First-principles data

aqueous conversion of [Zn(NH2OH)(OH)(H2O)4]⁺ (octahedral, singlet, ligand bound by 1 amine N, protonated at O on N) to [Zn(NH2OH)(OH)(H2O)3]⁺ (trigonal bipyramidal, singlet, ligand bound by 1 amine N, protonated at O on N), balanced by liquid water; ligand, in any protonation state: hydroxylamine / r²SCAN-D4/SMD//B3LYP-D4 with no outer waters (remark: not checked against measurements) / standard Gibbs energy difference (products − reactants) at 25 °C 9.5 kJ mol⁻¹
the aqueous conversion of [Mn(OH)2(H2O)4]⁺ (octahedral, quintet) to [Mn(OH)2(H2O)3]⁺ (square pyramidal, quintet), balanced by liquid water / LC-ωPBE-D3(BJ)/SMD//B3LYP-D4 with no outer waters (remark: not checked against measurements) / standard Gibbs energy difference (products − reactants) at 25 °C -0.7 kJ mol⁻¹
the aqueous conversion of [Fe(C2H3O3)(H2O)4]²⁺ (octahedral, sextet, ligand bound by 1 alcohol O and 1 carboxyl O, protonated at carboxyl O) to [Fe(C2H3O3)(H2O)5]²⁺ (octahedral, sextet, ligand bound by 1 alcohol O, protonated at carboxyl O), balanced by liquid water; ligand, in any protonation state: glycolate / ωB97M-V/SMD//B3LYP-D4 with no outer waters (remark: not checked against measurements) / standard Gibbs energy difference (products − reactants) at 25 °C 11.5 kJ mol⁻¹
the aqueous conversion of [Sc(HO2)3(H2O)3] (distorted dodecahedral, singlet, ligand bound by 3 O and 2 OH, protonated at O and coordinated O ×2) to [Sc(HO2)3(H2O)] (pentagonal bipyramidal, singlet, ligand bound by 3 O and 3 OH, protonated at coordinated O ×3), balanced by liquid water; ligand, in any protonation state: peroxide / ωB97M-V/SMD//B3LYP-D4 with no outer waters (remark: not checked against measurements) / standard Gibbs energy difference (products − reactants) at 25 °C -4.0 kJ mol⁻¹
aqueous conversion of [Cu(P2O7)(H2O)4]²⁻ (octahedral, doublet, ligand bound by 2 phosphoryl O) to [Cu(HP2O7)(OH)(H2O)2]²⁻ (square pyramidal, doublet, ligand bound by 2 phosphoryl O, protonated at phosphoryl O), balanced by liquid water; ligand, in any protonation state: pyrophosphate / PBE0-D3(BJ)/SMD//B3LYP-D4 with no outer waters (remark: not checked against measurements) / standard Gibbs energy difference (products − reactants) at 25 °C 8.1 kJ mol⁻¹
aqueous conversion of [Fe(C2H3O2)2(H2O)4]⁺ (octahedral, sextet, ligand bound by 2 carboxyl O) to [Fe(C2H3O2)2(H2O)3]⁺ (pentagonal bipyramidal, sextet, ligand bound by 4 carboxyl O), balanced by liquid water; ligand, in any protonation state: acetate / LC-ωPBE-D3(BJ)/SMD//B3LYP-D4 with no outer waters (remark: not checked against measurements) / standard Gibbs energy difference (products − reactants) at 25 °C -1.2 kJ mol⁻¹
aqueous conversion of [Sc(H3SiO4)(H2O)5]²⁺ (octahedral, singlet, ligand bound by 1 O, protonated at O ×3) to [Sc(H3SiO4)(H2O)7]²⁺ (dodecahedral, singlet, ligand bound by 1 O, protonated at O ×3), balanced by liquid water; ligand, in any protonation state: silicate / ωB97M-V/SMD//B3LYP-D4 with no outer waters (remark: not checked against measurements) / standard Gibbs energy difference (products − reactants) at 25 °C 30.1 kJ mol⁻¹
aqueous conversion of [Sn(H2O)5]²⁺ (roughly square pyramidal, singlet) to [Sn(H2O)4]²⁺ (seesaw, singlet), water in the balanced reaction taken as liquid / PBE0-D3(BJ)/SMD//B3LYP-D4 with no outer waters (remark: not checked against measurements) / standard Gibbs energy difference (products − reactants) at 25 °C 4.0 kJ mol⁻¹